CCSD(T)//ωB97X-D3(BJ) gives the gas-phase dissociation In(acac) → In + acac (acac: acetylacetonato) (remark: not checked against measurements) a 0 K bond dissociation energy of 3.88 eV. CCSD(T)//ωB97X-D3(BJ) predicts that the fragmentation of gaseous AsH₂(OH) into AsH₂ and OH⁻ upon electron capture (remark: not checked against measurements) has a thermodynamic energy threshold E_thr at 0 K of 1.49 eV.